Rb$_{7}$Cu$_{6}$O$_{13}$ (rubidium copper oxide) [Cmcm, orthorhombic], (021) slab | r2SCAN+U (remark: may be polar) | specific surface energy 0.22 J/m²
TaCoAs$_{2}$ (tantalum cobalt arsenide) [P6$_{3}$/mmc, hexagonal], (11$\bar{2}$3) slab, nonmagnetic calculation | DFT (r2SCAN) | specific surface energy 1.66 J/m²
Fe-Co compound FeCo$_{3}$ [Immm, orthorhombic], (010) slab | DFT (r2SCAN) | specific surface energy 2.51 J/m²
anti-K2NiF4-type Ca$_{4}$As$_{2}$O(001) slab | r2SCAN+rVV10 | specific surface energy 0.74 J/m²
ε-FeSi(111) slab [P2$_{1}$3, cubic] | DFT (r2SCAN) | specific surface energy 2.25 J/m²
Fe$_{6}$ZnAlC$_{2}$ (iron zinc aluminum carbide) [R$\bar{3}$m, rhombohedral], (11$\bar{2}$0) slab | DFT (r2SCAN) | specific surface energy 2.31 J/m²
ordered Ge$_{0.5}$Si$_{0.5}$S$_{2}$(112) slab [I$\bar{4}$, tetragonal] | DFT (r2SCAN) | specific surface energy 0.62 J/m²
Co$_{3}$NiAlSi$_{3}$ (cobalt nickel aluminum silicide) [P1, triclinic], (21$\bar{1}$) slab, nonmagnetic calculation | DFT (r2SCAN) | specific surface energy 2.14 J/m²
Ba$_{2}$Sr$_{2}$MnFeTaWO$_{12}$(111) slab [Cc, monoclinic] | DFT (r2SCAN) | specific surface energy 1.08 J/m²
WRe$_{2}$Os$_{2}$C$_{2}$ (tungsten rhenium osmium carbide) [P6$_{3}$/mmc, hexagonal], (20$\bar{2}$1) slab | DFT (r2SCAN) | specific surface energy 3.67 J/m²
Cu$_{2}$CdSiTe$_{2}$Se$_{2}$(100) slab [Fmm2, orthorhombic] | DFT (r2SCAN) | specific surface energy 0.49 J/m²
chalcopyrite AgInS$_{2}$(102) slab [I$\bar{4}$2d, tetragonal] | r2SCAN+rVV10 | specific surface energy 0.61 J/m²
LiCrTc$_{2}$O$_{6}$ (lithium chromium technetium oxide) [R3, rhombohedral], (10$\bar{1}$1) slab | r2SCAN+U (remark: may be polar) | specific surface energy 1.70 J/m²
Rb$_{2}$SCl$_{4}$(100) slab [I4/mmm, tetragonal] | r2SCAN+rVV10 | specific surface energy 0.22 J/m²
LiMnO$_{2}$ (lithium manganese oxide) [I$\bar{4}$2d, tetragonal], (114) slab | DFT (r2SCAN) | specific surface energy 0.67 J/m²
Li$_{2}$HfTeO$_{6}$(012) slab [Pnn2, orthorhombic] | r2SCAN+rVV10 (remark: perhaps lowered by a distortion) | specific surface energy 1.51 J/m²
Fe-Co-Rh compound Fe$_{11}$Co$_{2}$Rh$_{3}$ [Pm$\bar{3}$m, cubic], (210) slab | DFT (r2SCAN) | specific surface energy 2.64 J/m²
PaSc$_{3}$Ir$_{3}$PtSb$_{3}$Te(01$\bar{1}$2) slab [R3m, rhombohedral] | DFT (r2SCAN) (remark: may be polar) | specific surface energy 1.21 J/m²
TaPtAs (tantalum platinum arsenide) [Pnma, orthorhombic], (101) slab | DFT (PBEsol) | specific surface energy 1.11 J/m²
InSn3Sb [Imma], (107) surface | r2SCAN+rVV10 | specific surface energy 0.57 J/m²
TiMoCo$_{2}$Si$_{2}$ (titanium molybdenum cobalt silicide) [I$\bar{4}$2d, tetragonal], (101) slab, nonmagnetic calculation | r2SCAN+rVV10 | specific surface energy 3.16 J/m²
CuSe$_{4}$S$_{2}$Br$_{2}$(121) slab [P$\bar{1}$, triclinic] | r2SCAN+rVV10 | specific surface energy 0.23 J/m²
C$_{5}$H$_{4}$(100) slab [I$\bar{4}$2m, tetragonal] | r2SCAN+rVV10 | specific surface energy 0.19 J/m²
Bi$_{2}$Sn$_{3}$Se$_{3}$ (bismuth tin selenide) [Pm$\bar{3}$m, cubic], (100) slab | r2SCAN+rVV10 | specific surface energy 0.32 J/m²